Q: What does r2SCAN meta-GGA give for RuLaC₂ in Cmcm, orthorhombic?
A: The formation energy is -0.3 eV atom⁻¹.

Task: estimate the PET-OMAD-S (machine-learned potential) result for AlRuMg₂ in P6₃/mmc, hexagonal.
Answer: formation energy -0.2 eV atom⁻¹

Task: estimate the r2SCAN+rVV10 result for HgScMg₂ in I4/mmm, tetragonal (remark: doubtful: it includes the strain energy of another functional's geometry).
Answer: formation energy -0.3 eV atom⁻¹

Task: estimate the r2SCAN meta-GGA result for SnCrMn₂S₆ in R3, rhombohedral.
Answer: formation energy -0.8 eV atom⁻¹

Q: What does vdW-DF-C09 give for Ga₂Al₄As₃Bi₃ in P3m1, trigonal (remark: doubtful: it includes the strain energy of another functional's geometry)?
A: The formation energy is -0.1 eV atom⁻¹.

Task: estimate the SevenNet-0 (machine-learned potential) result for Ru₂CaSrO₆ in P4/mmm, tetragonal.
Answer: formation energy -1.7 eV atom⁻¹

Task: estimate the rVV10 result for ordered HfS₀.₂Se₁.₈ in P3m1, trigonal.
Answer: formation energy -1.3 eV atom⁻¹

Q: What does DFT (PBEsol) give for MoWTa₂N₄ in P3m1, trigonal?
A: The formation energy is -0.9 eV atom⁻¹.

Q: What does DFT (PBEsol) give for Co₂USi₂ in P4/nmm, tetragonal?
A: The formation energy is -0.6 eV atom⁻¹.

Task: estimate the PET-OMAD-S (machine-learned potential) result for ZnIn₂Te₂ in P2₁/m, monoclinic.
Answer: formation energy -0.2 eV atom⁻¹

Q: What does r2SCAN meta-GGA give for VNiF₆ in R3̄, rhombohedral (remark: not the ground state)?
A: The formation energy is -2.8 eV atom⁻¹.

Task: estimate the r2SCAN meta-GGA result for HfClI₃ in P6₃mc, hexagonal (remark: doubtful: it includes the strain energy of another functional's geometry).
Answer: formation energy -1.4 eV atom⁻¹

Task: estimate the HSE06+D3(BJ) result for Zn₂CuPdBa₄ in P6̄m2, hexagonal.
Answer: formation energy -0.2 eV atom⁻¹

Task: estimate the DFT (PBEsol) result for Tl₂Os in Fddd, orthorhombic.
Answer: formation energy 0.9 eV atom⁻¹

Task: estimate the DFT (PBEsol) result for BiAgSr₂ in Fm3̄m, cubic.
Answer: formation energy -0.6 eV atom⁻¹

Task: estimate the vdW-DF-cx result for NbLiCl₆ in R3̄, rhombohedral.
Answer: formation energy -1.7 eV atom⁻¹